Formula  Symmetry  Case  Theory  Remark  Result
bixbyite In2O3  Ia-3  interstitial Ni, charge +4, no free-carrier scattering  HSE06 (partly with r2SCAN force constants) + T-matrix and Boltzmann transport  the same calculation in r2SCAN missed its lab check on dopants that give free carriers; the defect's scattering is probably a little low; rough, as it's largely extrapolated to long waves  κ_lat(300 K) at a defect concentration of 1×10²¹ cm⁻³ 3.57 W m-1 K-1
beta-gallium sesquioxide  -  manganese incorporated on the gallium sublattice (MnGa), six-fold coordinated Ga site, neutral charge, 4 unpaired e⁻, directional average  PBEsol (partly with r2SCAN force constants) + T-matrix and Boltzmann transport  the same calculation in r2SCAN missed its lab check; leaves out scattering by the defect's spin or reorientation  phononic thermal conductivity at 300 K with 1 × 10¹⁷ defects per cubic centimeter 17.0 W m-1 K-1; phonon heat conductivity for 1 × 10¹⁸ defects per cubic centimetre at 300 K 17.0 W m-1 K-1; lattice thermal conductivity (LTC) with 1 × 10^19 defects/cm^3 at T = 300 K 16.9 W m-1 K-1; lattice contribution to the thermal conductivity at 300 K with 1 × 10²⁰ defects per cm³ 16.2 W m-1 K-1; κ_lat(300 K) at a defect concentration of 1×10²¹ cm⁻³ 12.1 W m-1 K-1
3C-carborundum  -  iron incorporated on the silicon sublattice (FeSi), q = +2, S = 2/2, without phonon–carrier scattering, n_def = 1×10²⁰ cm⁻³  HSE06 (partly with r2SCAN force constants) + T-matrix and Boltzmann transport  the same calculation in r2SCAN missed its lab check on dopants that give free carriers; the defect's scattering is probably a little low; leaves out scattering by the defect's spin or reorientation; may not be converged in the phonon mesh; from a small supercell, whose images affect the defect strongly  phonon thermal conductivity at 300 K with defect-induced force-constant changes but no mass difference 322 W m-1 K-1
ZnInGaO4  R3m  S on O's site, ordered model, (1 Ga + 3 Zn)-coordinated O site, neutral, 1e20 defects/cm³  PBEsol (partly with r2SCAN force constants) + T-matrix and Boltzmann transport  the same calculation in r2SCAN missed its lab check; the real, disordered material conducts heat much less well  lattice thermal conductivity along the c axis at 300 K 15.6 W m-1 K-1